First-principles data

## ReVS4, ultrathin sheet
DFT-LDA results
theoretical lowest direct bandgap: 1.315 eV

## InAl3O6 (R3), -1.2% biaxial strain in the (0001) plane
HSE06@PBE results
theoretical lowest direct bandgap: 5.645 eV

## tetragonal hafnium silicate (HfSiO4) (I-4m2, tetragonal), -0.75% biaxial strain in the (001) plane
GW (G₀W₀@PBE) results
theoretical lowest direct bandgap: 6.198 eV

## tetragonal ZrHf2SiO8 (I-4m2, tetragonal), on the lattice of Hf2TiSiO8
GGA-PBE results
theoretical lowest direct bandgap: 4.465 eV

## cubic Ga4ZnCdO8 (F-43m, cubic), at 10 GPa
HSE06@PBE results
theoretical lowest direct bandgap: 3.945 eV

## InGaS2 (P63mc)
HSE06@PBE results
theoretical lowest direct bandgap: 1.783 eV

## half-Heusler TiNiGe (F-43m)
GW (G₀W₀@LDA) results
theoretical lowest direct bandgap: 1.914 eV

## geikielite (magnesium titanate)
GW (G₀W₀@PBEsol) results
theoretical lowest direct bandgap: 5.941 eV
measured: band gap = 3.7 eV (geikielite)

## orthorhombic LiHO (Pmc2_1, orthorhombic)
HSE06@PBE results
theoretical lowest direct bandgap: 6.331 eV

## tetragonal PbCdCs2Br6 (P4/mmm, tetragonal), +3% biaxial strain in the (100) plane
HSE06@PBE results
theoretical lowest direct bandgap: 2.631 eV

## trigonal Li2NaH3 (P-3m1, trigonal), +1% uniaxial strain along [11-20]
GW (G₀W₀@PBE) results
theoretical lowest direct bandgap: 5.870 eV

## orthorhombic ordered Ge0.5Si0.5O2 (Pmn2_1, orthorhombic)
PBE+D3 results
theoretical lowest direct bandgap: 2.790 eV